With DFT (r2SCAN), we obtain for MgTiPt2 (Fm-3m) a volume of 16 Å³ per atom.
Calculations on LiNi3AlO5 (C2/m) with r²SCAN+U yield a volume of 9 Å³ per atom.